Calculated properties

VW3N4 (P3m1) by r2SCAN meta-GGA => net spin moment 0.11 μ_B/atom
In4TiSc3 (I4/mmm), keeping the LuSc3In4 lattice by r2SCAN meta-GGA => net spin moment 0.32 μ_B/atom
eskolaite (chromic oxide) by r2SCAN+SOC (remark: not the ground state) => net spin moment 1.20 μ_B/atom
AgNi3N (Pm-3m), (001) biaxial strain, ε = -3% by DFT-LDA => net spin moment 0.00 μ_B/atom
InMn (Pm-3m) by OFR2 (remark: not the ground state) => net spin moment 0.00 μ_B/atom
AgNiCo (I4mm) by r2SCAN meta-GGA => net spin moment 0.85 μ_B/atom
V2ZrS3Se3 (P3m1) by r2SCAN+D3(BJ)+SOC => net spin moment 0.24 μ_B/atom
Fe2Rh4SnPb (Cmmm) by HSE06 hybrid DFT => net spin moment 1.07 μ_B/atom
FeIr2Cd3 (P4/mmm), on the lattice of FeIr2Al3 by r2SCAN+SOC => net spin moment 0.45 μ_B/atom
ZrNb2ReS8 (P3m1), +1.6% biaxial strain in the (0001) plane, other dimensions held by v2-sregTM => net spin moment 0.06 μ_B/atom
Hf2VS3Se3 (P3m1) by HISS => net spin moment 0.13 μ_B/atom
Li3CeBi2 (P-3m1), +1.5% biaxial strain in the (10-10) plane, other dimensions held by WC => net spin moment 0.17 μ_B/atom
FeCu2I4 (I-42m) by BEEF-vdW => net spin moment 0.00 μ_B/atom
FeSr2O2F2 (I4/mmm), under uniaxial strain of -3.6% in the [110] direction, other dimensions fixed by HSE06 hybrid DFT => net spin moment 0.57 μ_B/atom
MnRuNiGa (I-4m2) by r2SCAN+rVV10 => net spin moment 1.03 μ_B/atom
FePdOTe (P4/nmm), at 1.5 gigapascals by HSE06 hybrid DFT => net spin moment 1.07 μ_B/atom
Au8Mo (I4/mmm) by vdW-DF-cx => net spin moment 0.31 μ_B/atom
ZnEuSi (P63/mmc) by MS-PBEl => net spin moment 2.34 μ_B/atom
MnPbBr2I2 (C2/m), keeping the PbCdBr2I2 lattice by LDA+U => net spin moment 0.83 μ_B/atom
NiPd2 (I4/mmm), +3% axial strain in the [001] direction by HSE06 hybrid DFT => net spin moment 0.60 μ_B/atom
Ga2TiMg5 (C222) by HSE06 hybrid DFT => net spin moment 0.26 μ_B/atom
Ni2CoFe (P4/mmm), (001) biaxial strain, ε = +1% by HSE06 hybrid DFT => net spin moment 1.63 μ_B/atom
PbFeCo2 (Fm-3m) by v2-sregTM => net spin moment 1.49 μ_B/atom
VInO2 (R-3m) by HISS => net spin moment 0.50 μ_B/atom